{"formula": "pair of neutral Mg and Ni atoms in vacuum", "case": "lowest state found, head-on (180° c.m. scattering), c.m. energies", "xc": "scalar-relativistic r2SCAN", "remark": "not checked against measurements", "minimum internuclear distance at a collision energy of 1000 eV [Å]": 0.4342, "minimum internuclear distance at a collision energy of 3000 eV [Å]": 0.2874}
{"formula": "pair of neutral Mg and Al atoms in vacuum", "case": "lowest state found, head-on (180° c.m. scattering), c.m. energies", "xc": "scalar-relativistic LDA", "remark": "not checked against measurements", "minimum internuclear distance at a collision energy of 1000 eV [Å]": 0.3549, "minimum internuclear distance at a collision energy of 3000 eV [Å]": 0.2183}
{"formula": "pair of neutral Na and Zr atoms in vacuum", "case": "lowest state found, head-on (180° c.m. scattering), c.m. energies", "xc": "scalar-relativistic MP2", "remark": "not checked against measurements", "minimum internuclear distance at a collision energy of 10 eV [Å]": 1.568, "minimum internuclear distance at a collision energy of 30 eV [Å]": 1.277, "minimum internuclear distance at a collision energy of 100 eV [Å]": 0.950, "minimum internuclear distance at a collision energy of 300 eV [Å]": 0.698, "minimum internuclear distance at a collision energy of 1000 eV [Å]": 0.4839, "minimum internuclear distance at a collision energy of 3000 eV [Å]": 0.3155}
{"formula": "pair of neutral Mn and Co atoms in vacuum", "case": "lowest state found, head-on (180° c.m. scattering), c.m. energies", "xc": "scalar-relativistic ωB97M-V", "remark": "not checked against measurements", "minimum internuclear distance at a collision energy of 1000 eV [Å]": 0.515, "minimum internuclear distance at a collision energy of 3000 eV [Å]": 0.3598}
{"formula": "pair of neutral B and Rh atoms in vacuum", "case": "lowest state found, head-on (180° c.m. scattering), c.m. energies", "xc": "scalar-relativistic CCSD(T)", "remark": "not checked against measurements", "minimum internuclear distance at a collision energy of 1 eV [Å]": 1.264, "minimum internuclear distance at a collision energy of 3 eV [Å]": 1.222, "minimum internuclear distance at a collision energy of 10 eV [Å]": 1.123, "minimum internuclear distance at a collision energy of 30 eV [Å]": 0.978, "minimum internuclear distance at a collision energy of 100 eV [Å]": 0.783, "minimum internuclear distance at a collision energy of 300 eV [Å]": 0.581}
{"formula": "an isolated pair of neutral S and Mo atoms", "case": "lowest electronic state found, head-on collision, by centre-of-mass energy", "xc": "scalar-relativistic CCSD(T)", "remark": "not checked against measurements", "minimum internuclear distance at a collision energy of 10 eV [Å]": 1.469, "minimum internuclear distance at a collision energy of 30 eV [Å]": 1.280, "minimum internuclear distance at a collision energy of 100 eV [Å]": 1.022, "minimum internuclear distance at a collision energy of 300 eV [Å]": 0.786, "minimum internuclear distance at a collision energy of 1000 eV [Å]": 0.538, "minimum internuclear distance at a collision energy of 3000 eV [Å]": 0.3671}
{"formula": "pair of neutral Zn and Ga atoms in vacuum", "case": "lowest state found, head-on (180° c.m. scattering), c.m. energies", "xc": "scalar-relativistic MP2", "remark": "not checked against measurements", "minimum internuclear distance at a collision energy of 1 eV [Å]": 1.982, "minimum internuclear distance at a collision energy of 3 eV [Å]": 1.782, "minimum internuclear distance at a collision energy of 10 eV [Å]": 1.516, "minimum internuclear distance at a collision energy of 30 eV [Å]": 1.256, "minimum internuclear distance at a collision energy of 100 eV [Å]": 1.002, "minimum internuclear distance at a collision energy of 300 eV [Å]": 0.788}
{"formula": "pair of neutral H and K atoms in vacuum", "case": "lowest state found, head-on (180° c.m. scattering), c.m. energies", "xc": "scalar-relativistic MP2", "remark": "not checked against measurements; less sure, as one determinant describes the pair poorly", "minimum internuclear distance at a collision energy of 300 eV [Å]": 0.2661}
{"formula": "pair of neutral B and Ti atoms in vacuum", "case": "lowest state found, head-on (180° c.m. scattering), c.m. energies", "xc": "scalar-relativistic PBE0", "remark": "not checked against measurements", "minimum internuclear distance at a collision energy of 1 eV [Å]": 1.375, "minimum internuclear distance at a collision energy of 3 eV [Å]": 1.276, "minimum internuclear distance at a collision energy of 10 eV [Å]": 1.102, "minimum internuclear distance at a collision energy of 30 eV [Å]": 0.911, "minimum internuclear distance at a collision energy of 100 eV [Å]": 0.699, "minimum internuclear distance at a collision energy of 300 eV [Å]": 0.4954}
{"formula": "an isolated pair of neutral He and Ar atoms", "case": "lowest electronic state found, head-on collision, by centre-of-mass energy", "xc": "scalar-relativistic ωB97M-V", "remark": "the same calculation in r2SCAN missed its lab check on noble gases' repulsion below 80 eV", "minimum internuclear distance at a collision energy of 1000 eV [Å]": 0.1906, "minimum internuclear distance at a collision energy of 3000 eV [Å]": 0.0963}
{"formula": "pair of neutral S and Se atoms in vacuum", "case": "lowest state found, head-on (180° c.m. scattering), c.m. energies", "xc": "scalar-relativistic CCSD(T)", "remark": "not checked against measurements", "minimum internuclear distance at a collision energy of 1000 eV [Å]": 0.515}
{"formula": "pair of neutral F and Ca atoms in vacuum", "case": "lowest state found, head-on (180° c.m. scattering), c.m. energies", "xc": "scalar-relativistic MP2", "remark": "not checked against measurements", "minimum internuclear distance at a collision energy of 1000 eV [Å]": 0.3718, "minimum internuclear distance at a collision energy of 3000 eV [Å]": 0.2278}
{"formula": "pair of neutral Ba and Os atoms in vacuum", "case": "lowest state found, head-on (180° c.m. scattering), c.m. energies", "xc": "scalar-relativistic PBE0", "remark": "not checked against measurements; lacks spin-orbit coupling, which matters here", "minimum internuclear distance at a collision energy of 1 eV [Å]": 1.905, "minimum internuclear distance at a collision energy of 3 eV [Å]": 1.831, "minimum internuclear distance at a collision energy of 10 eV [Å]": 1.682, "minimum internuclear distance at a collision energy of 30 eV [Å]": 1.494, "minimum internuclear distance at a collision energy of 100 eV [Å]": 1.251}
{"formula": "pair of neutral B and Zn atoms in vacuum", "case": "lowest state found, head-on (180° c.m. scattering), c.m. energies", "xc": "scalar-relativistic CCSD(T)", "remark": "not checked against measurements", "minimum internuclear distance at a collision energy of 1000 eV [Å]": 0.3271, "minimum internuclear distance at a collision energy of 3000 eV [Å]": 0.2006}
{"formula": "an isolated pair of neutral C and Nb atoms", "case": "lowest electronic state found, head-on collision, by centre-of-mass energy", "xc": "scalar-relativistic PBE0", "remark": "not checked against measurements", "minimum internuclear distance at a collision energy of 1 eV [Å]": 1.295, "minimum internuclear distance at a collision energy of 3 eV [Å]": 1.254, "minimum internuclear distance at a collision energy of 10 eV [Å]": 1.157, "minimum internuclear distance at a collision energy of 30 eV [Å]": 1.012, "minimum internuclear distance at a collision energy of 100 eV [Å]": 0.808, "minimum internuclear distance at a collision energy of 300 eV [Å]": 0.604}
{"formula": "pair of neutral Se and In atoms in vacuum", "case": "lowest state found, head-on (180° c.m. scattering), c.m. energies", "xc": "scalar-relativistic PBE0", "remark": "not checked against measurements", "minimum internuclear distance at a collision energy of 1 eV [Å]": 1.860, "minimum internuclear distance at a collision energy of 3 eV [Å]": 1.783, "minimum internuclear distance at a collision energy of 10 eV [Å]": 1.621, "minimum internuclear distance at a collision energy of 30 eV [Å]": 1.404, "minimum internuclear distance at a collision energy of 100 eV [Å]": 1.134, "minimum internuclear distance at a collision energy of 300 eV [Å]": 0.903}
{"formula": "pair of neutral Ge and Sb atoms in vacuum", "case": "lowest state found, head-on (180° c.m. scattering), c.m. energies", "xc": "scalar-relativistic r2SCAN", "remark": "not checked against measurements", "minimum internuclear distance at a collision energy of 1 eV [Å]": 1.864, "minimum internuclear distance at a collision energy of 3 eV [Å]": 1.783, "minimum internuclear distance at a collision energy of 10 eV [Å]": 1.616, "minimum internuclear distance at a collision energy of 30 eV [Å]": 1.396, "minimum internuclear distance at a collision energy of 100 eV [Å]": 1.125, "minimum internuclear distance at a collision energy of 300 eV [Å]": 0.895}
{"formula": "pair of neutral P and V atoms in vacuum", "case": "lowest state found, head-on (180° c.m. scattering), c.m. energies", "xc": "scalar-relativistic LDA", "remark": "not checked against measurements", "minimum internuclear distance at a collision energy of 1000 eV [Å]": 0.449, "minimum internuclear distance at a collision energy of 3000 eV [Å]": 0.2949}
{"formula": "pair of neutral O and Ca atoms in vacuum", "case": "lowest state found, head-on (180° c.m. scattering), c.m. energies", "xc": "scalar-relativistic Hartree-Fock", "remark": "not checked against measurements", "minimum internuclear distance at a collision energy of 3000 eV [Å]": 0.2177}
{"formula": "pair of neutral Ca and Nb atoms in vacuum", "case": "lowest state found, head-on (180° c.m. scattering), c.m. energies", "xc": "scalar-relativistic ωB97M-V", "remark": "not checked against measurements", "minimum internuclear distance at a collision energy of 1 eV [Å]": 2.106, "minimum internuclear distance at a collision energy of 3 eV [Å]": 1.865, "minimum internuclear distance at a collision energy of 10 eV [Å]": 1.595, "minimum internuclear distance at a collision energy of 30 eV [Å]": 1.341, "minimum internuclear distance at a collision energy of 100 eV [Å]": 1.053, "minimum internuclear distance at a collision energy of 300 eV [Å]": 0.811}
{"formula": "pair of neutral Mn and Tc atoms in vacuum", "case": "lowest state found, head-on (180° c.m. scattering), c.m. energies", "xc": "scalar-relativistic ωB97M-V", "remark": "not checked against measurements", "minimum internuclear distance at a collision energy of 1 eV [Å]": 1.872, "minimum internuclear distance at a collision energy of 3 eV [Å]": 1.600, "minimum internuclear distance at a collision energy of 10 eV [Å]": 1.395, "minimum internuclear distance at a collision energy of 30 eV [Å]": 1.216, "minimum internuclear distance at a collision energy of 100 eV [Å]": 0.996, "minimum internuclear distance at a collision energy of 300 eV [Å]": 0.796}
{"formula": "pair of neutral I and Os atoms in vacuum", "case": "lowest state found, head-on (180° c.m. scattering), c.m. energies", "xc": "scalar-relativistic r2SCAN", "remark": "not checked against measurements; lacks spin-orbit coupling, which matters here", "minimum internuclear distance at a collision energy of 1 eV [Å]": 1.971, "minimum internuclear distance at a collision energy of 3 eV [Å]": 1.897, "minimum internuclear distance at a collision energy of 10 eV [Å]": 1.743, "minimum internuclear distance at a collision energy of 30 eV [Å]": 1.538, "minimum internuclear distance at a collision energy of 100 eV [Å]": 1.269}
{"formula": "pair of neutral Y and Lu atoms in vacuum", "case": "lowest state found, head-on (180° c.m. scattering), c.m. energies", "xc": "scalar-relativistic PBE0", "remark": "not checked against measurements", "minimum internuclear distance at a collision energy of 1000 eV [Å]": 0.690, "minimum internuclear distance at a collision energy of 3000 eV [Å]": 0.511}
{"formula": "pair of neutral La and Ta atoms in vacuum", "case": "lowest state found, head-on (180° c.m. scattering), c.m. energies", "xc": "scalar-relativistic Hartree-Fock", "remark": "not checked against measurements", "minimum internuclear distance at a collision energy of 1000 eV [Å]": 0.757, "minimum internuclear distance at a collision energy of 3000 eV [Å]": 0.558}
{"formula": "pair of neutral Pd and Re atoms in vacuum", "case": "lowest state found, head-on (180° c.m. scattering), c.m. energies", "xc": "scalar-relativistic CCSD(T)", "remark": "not checked against measurements; lacks spin-orbit coupling, which matters here", "minimum internuclear distance at a collision energy of 30 eV [Å]": 1.433, "minimum internuclear distance at a collision energy of 100 eV [Å]": 1.185}
{"formula": "an isolated pair of neutral He and N atoms", "case": "lowest electronic state found, head-on collision, by centre-of-mass energy", "xc": "scalar-relativistic Hartree-Fock", "remark": "not checked against measurements", "minimum internuclear distance at a collision energy of 1 eV [Å]": 1.686, "minimum internuclear distance at a collision energy of 3 eV [Å]": 1.368, "minimum internuclear distance at a collision energy of 10 eV [Å]": 0.778, "minimum internuclear distance at a collision energy of 30 eV [Å]": 0.556, "minimum internuclear distance at a collision energy of 100 eV [Å]": 0.377, "minimum internuclear distance at a collision energy of 300 eV [Å]": 0.2357}
{"formula": "an isolated pair of neutral Ni and Ru atoms", "case": "lowest electronic state found, head-on collision, by centre-of-mass energy", "xc": "scalar-relativistic MP2", "remark": "not checked against measurements; less sure, as one determinant describes the pair poorly", "minimum internuclear distance at a collision energy of 100 eV [Å]": 1.018, "minimum internuclear distance at a collision energy of 300 eV [Å]": 0.807}
{"formula": "pair of neutral Al and Ti atoms in vacuum", "case": "lowest state found, head-on (180° c.m. scattering), c.m. energies", "xc": "scalar-relativistic LDA", "remark": "not checked against measurements", "minimum internuclear distance at a collision energy of 1000 eV [Å]": 0.4271, "minimum internuclear distance at a collision energy of 3000 eV [Å]": 0.2733}
{"formula": "pair of neutral Ti and Ge atoms in vacuum", "case": "lowest state found, head-on (180° c.m. scattering), c.m. energies", "xc": "scalar-relativistic LDA", "remark": "not checked against measurements", "minimum internuclear distance at a collision energy of 1000 eV [Å]": 0.529, "minimum internuclear distance at a collision energy of 3000 eV [Å]": 0.3683}
{"formula": "an isolated pair of neutral He and Nb atoms", "case": "lowest electronic state found, head-on collision, by centre-of-mass energy", "xc": "scalar-relativistic LDA", "remark": "not checked against measurements", "minimum internuclear distance at a collision energy of 1000 eV [Å]": 0.259, "minimum internuclear distance at a collision energy of 3000 eV [Å]": 0.146}
{"formula": "pair of neutral Co and Bi atoms in vacuum", "case": "lowest state found, head-on (180° c.m. scattering), c.m. energies", "xc": "scalar-relativistic Hartree-Fock", "remark": "not checked against measurements", "minimum internuclear distance at a collision energy of 1000 eV [Å]": 0.668, "minimum internuclear distance at a collision energy of 3000 eV [Å]": 0.4891}
{"formula": "an isolated pair of neutral Ne and Kr atoms", "case": "lowest electronic state found, head-on collision, by centre-of-mass energy", "xc": "scalar-relativistic MP2", "remark": "the same calculation in r2SCAN missed its lab check on noble gases' repulsion below 80 eV", "minimum internuclear distance at a collision energy of 1 eV [Å]": 2.206, "minimum internuclear distance at a collision energy of 3 eV [Å]": 1.913, "minimum internuclear distance at a collision energy of 10 eV [Å]": 1.569, "minimum internuclear distance at a collision energy of 30 eV [Å]": 1.219, "minimum internuclear distance at a collision energy of 100 eV [Å]": 0.898, "minimum internuclear distance at a collision energy of 300 eV [Å]": 0.676}